Calculated properties

[r2SCAN+rVV10] free-standing (001) slab of tetragonal (P42/nmc) ZrO2 with 6 cation layers, hkl in the 3.6 × 3.6 × 5.2 Å cell setting, O → 2 F substitution at a coverage of 2 per 26 Å² on each surface (remark: the same calculation in HSE06 missed its lab check; it may have no barrier to the lower form; only metastable; the k-mesh can miss a band edge): ionisation energy (from the bulk band edge, face with the higher vacuum level) = 8.73 eV, ionisation energy (from the bulk band edge, face with the lower vacuum level) = 8.70 eV
[one-shot HSE06 on r2SCAN+rVV10 orbitals and geometries] unsupported 2-cation-layer (001) slab cleaved from ferroelectric o-HfO2 (Pca21), 26 Å² surface cell, each face with 2 O replaced at 2 F per O, polar along [001], faces identified by polarization as cut (remark: not checked against measurements; the film left that phase as it relaxed, and what it became depends on the search; the k-mesh can miss a band edge): ionisation energy (polarization's positive face) = 8.61 eV, ionisation energy (polarization's negative face) = 8.60 eV, electron affinity (polarization's positive face) = 2.00 eV, electron affinity (polarization's negative face) = 2.00 eV, computed band gap (counting any surface states) = 6.6 eV